With GGA-PBEsol, we obtain for Al at the (11$\bar{2}$2)[1$\bar{1}$00] symmetric tilt boundary in hexagonal close-packed Ru (number of solute atoms per unit GB area = 1.06 nm⁻²) (remark: the same calculation in r2SCAN missed its lab check) a minimum segregation energy over all sites, relative to the most stable bulk Ru site (negative if bound) of -0.34 eV.